Computed values

| formula | space group | system | method | remark | result |
|---|---|---|---|---|---|
| Se | Pm-3m | - | LAK | doubtful | avg. Fermi velocity vF 16.83 10⁵ m/s |
| AuBSe2 | P3m1 | -3% isotropic strain within the (0001) plane | PBE+D3(BJ) | doubtful | avg. Fermi velocity vF 9.909 10⁵ m/s |
| α-NiS | P63/mmc | - | DFT (LDA) | doubtful | avg. Fermi velocity vF 3.662 10⁵ m/s |
| Cu3Au-type Cu3Pt | - | - | LDA (VWN) | doubtful | avg. Fermi velocity vF 5.863 10⁵ m/s |
| PdNi | P-6m2 | - | revTPSS | doubtful | avg. Fermi velocity vF 2.070 10⁵ m/s |
| TaVN2 | P4/mmm | on the lattice of TaNbN2 | DFT-PBE | - | avg. Fermi velocity vF 4.291 10⁵ m/s |
| GaAgOSe | R3m | in the unit cell of AgGaOS | DFT (LDA) | doubtful | avg. Fermi velocity vF 4.715 10⁵ m/s |
| CrWN2 | P3m1 | in the unit cell of WMoN2 | DFT (r2SCAN) | doubtful | avg. Fermi velocity vF 3.914 10⁵ m/s |
| NiLi | Pm-3m | - | DFT-PBE | doubtful | avg. Fermi velocity vF 3.569 10⁵ m/s |
| nickeline (nickel arsenide) | - | input structure in space group P63/mmc | DFT (r2SCAN) | doubtful | avg. Fermi velocity vF 5.958 10⁵ m/s |
| antimony | Pm-3m | - | DFT-PBE | - | avg. Fermi velocity vF 16.12 10⁵ m/s |
| hexagonal close-packed iridium | - | -1% isotropic strain within the (0001) plane | LAK | doubtful | avg. Fermi velocity vF 5.524 10⁵ m/s |
| AgNi | R-3m | under an applied pressure of 1.5 GPa | PW91 | - | avg. Fermi velocity vF 3.325 10⁵ m/s; highest spin moment of any atom 0.289 μB |
| Mn2OTe | P3m1 | - | DFT-PBE | - | avg. Fermi velocity vF 2.953 10⁵ m/s; spin polarization around the Fermi energy -39.06 %; highest spin moment of any atom 3.788 μB |
| ZrN | P63/mmc | -3% biaxial strain in the (0001) plane | DFT-PBEsol | doubtful | avg. Fermi velocity vF 4.955 10⁵ m/s |
| NbTi | Pmmn | - | DFT-PBE | doubtful | avg. Fermi velocity vF 3.196 10⁵ m/s |